Calculated properties

| Compound | Space group | System | Theory | Remark | Result |
|---|---|---|---|---|---|
| Al2Ti | Cmmm | 0.2 at.% excess Ti, with the a axis shorter than b | PBEsol + transition-state theory with r2SCAN vibrations | the same calculation in r2SCAN missed its lab check on diffusion in compounds; a lower path may exist | diffusion activation energy Q of Ti along [100] for net transport, not tracer diffusion, at 300 °C 2.47 eV; log₁₀(Da / cm² s⁻¹) for net Ti transport at 100 °C (non-tracer) -37.8; log₁₀(Da / cm² s⁻¹) for net Ti transport at 300 °C (non-tracer) -26.1; log₁₀(Da / cm² s⁻¹) for net Ti transport at 400 °C (non-tracer) -22.9 |
| reaction NH2* → NH* + H* on Si-terminated ZrSi2(021) (axes c < a < b) | - | - | rev-vdW-DF2 | - | length of the breaking N-H bond in the transition state 1.38 angstrom; modulus of the imaginary harmonic frequency of the transition structure on a rigid slab 1315 1/cm; total net Bader charge of the adsorbed species in the TS geometry -1.10 e; E_ZPE(TS) − E_ZPE(IS) -0.18 eV |
| HfZrO4 | Pc | vacancy of O next to interstitial H, polar orthorhombic phase, Hf and Zr in alternate (001) planes, charge -2, spin 1/2, on the O site with 1 Hf and 2 Zr at a mean 2.11 Å, about C1 symmetry, nucleus: O with 2 Hf at 2.02 to 2.08 Å and 1 Zr at 2.15 Å, 3.24 Å from the atom with the most spin | HSE06 | - | atomic p spin population ρp (PAW sphere) 0.019 electrons |
| Al in place of one Mo atom 0.1 Å below the Mo/Si-terminated tetragonal MoSi2(110) surface | - | - | rev-vdW-DF2 | this method missed its lab check on pure metals | substitutional energy of Al at the Mo site (μ_Al and μ_Mo from the pure solids) 0.65 eV; energy change on moving the impurity to this site from an equivalent site 4.6 Å below the surface -2.48 eV |
| dissociation of adsorbed RuF into adsorbed Ru and F on Ru(0001) with 23.6 preadsorbed B atoms per nm² | - | 1.02 nm² cell | rev-vdW-DF2 | this method puts whole depositions too far uphill; the surface itself rearranges; the layer rearranges into a lower form than its reference; the layer has a lower arrangement that the search missed; the search may have missed a lower arrangement of the layer | reaction energy E_rxn, non-interacting separate adsorbates -0.56 eV |
| ScF3(100) at its fivefold site | - | reaction Sc* + 3 F* → Sc vacancy + ScF3(g) at a top Sc atom (originally bonded to 5 F), 1.62 nm² cell | ωB97M-V//r2SCAN+rVV10 | not checked against measurements; the vacancy's form may be peculiar to r2SCAN+rVV10 | desorption energy of the volatile etch product 5.45 eV |
| monoclinic HfO2 | P21/c | Nb on Hf's site next to interstitial H, charge +1, C1 symmetry, atom: the defect's H, with 1 O and 1 Nb as neighbours | r2SCAN | - | largest principal self-force constant with all other atoms frozen 41.6 eV/Å²; on-site force constant along the intermediate principal axis (all other atoms fixed) 3.25 eV/Å²; self-force constant along the softest principal axis with the rest of the lattice frozen 2.22 eV/Å²; EZP(H) − EZP(D) in the harmonic approximation 89 meV |
| interstitial F at the coincidence interface of Al-terminated θ-CuAl2(001) with O-terminated α-quartz SiO2(0001) | - | one solute atom per 1.08 nm², matched at 3:5 surface cells, rotated by 15°, SiO2 strained by 3.5% and -0.4% | r2SCAN | not checked against measurements; an idealized interface, with no sites tried inside the SiO2; the partner has distorted; the conductor would break within itself first; the fracture surfaces are metastable; the bare oxygen-rich face may have a lower form | interstitial-solute segregation energy to the CuAl2 fracture surface from bulk CuAl2 (negative for favorable segregation) -1.45 eV |
| clean Cu(111) | - | (cyclopentadienyl)tris(dimethylamido)hafnium adsorbed on a full inhibitor layer of methanethiol (bound by MeSH → CH3S* + ½ H2; 6.1 per nm²), 1.48 nm² cell, gas at 10 Pa | transition-state theory on optB88-vdW//r2SCAN+rVV10 | not checked against measurements; with estimated vibrations | log10 of the equilibrium fractional coverage by the intact molecule at 250 °C, ignoring reactions -7.2 |
| Al(N(CH3)2)2Cp adsorbed on Al-terminated Al3Ta(110) | - | - | detailed balance with unit sticking on rev-vdW-DF2 | this method missed its lab check on binding energies | base-10 logarithm of the desorption rate constant in s⁻¹ at 200 °C -10.8; base-10 logarithm of the desorption rate constant in s⁻¹ at 300 °C -5.2; base-10 logarithm of the desorption rate constant in s⁻¹ at 400 °C -1.4 |
| clean RuAl(110) slab | - | O atom (in Cl2MoO2; bonded to Mo, and to Al of the surface) of reacted MoO2Cl2 (split into Cl2MoO (on Al and Ru) and O (on Al and Ru)), coverage 1.00 per nm² | RPBE ΔSCF on r2SCAN+rVV10 geometries | its lab check passed, but had no case like this; other products may be lower | binding energy of the O 1s photoemission line (zero at the Fermi level, calibrated using one measured line) 530.20 eV |
| second transition state in the aqueous cleavage of the Si-O bond of Si(OH)3-OAl(OH)2(H2O) (a cluster model of a silicate of Al) by F⁻ | - | 3 further explicit waters, etchant at 1 mol/L, associative path; at this point: Si-O breaks | B3LYP-D4/C-PCM | - | internuclear distance of the scissile Si–O bond to the leaving group 2.272 angstrom; abs(ν_imag) 132 1/cm |